Computed values

[DFT-PBEsol] Pt4CoNiCu8 (P2/m): net magnetic moment μ = 0.15 μ_B/atom
[DFT-PBEsol] alpha′-Ag3In (Pm-3m), lutetium substituting for silver (Lu_Ag), 1 in 24 (remark: doubtful): N(E) within ~0.4 eV of EF = 0.326 states/eV per atom
[DFT-PBEsol] InAl2As2Sb (P3m1), Sn substituting for As (site 3 of 4), 1 in 12: calculated HOMO-LUMO gap = 0.000 eV
[PBEsol+SOC] RbNdS2 (R-3m): largest on-site spin moment = 2.834 μB, maximum absolute local orbital moment = 1.865 μB